First-principles data

IrTi5 [Cmmm, #65], (021) face
functional: r2SCAN
surface energy per unit area: 2.05 J/m²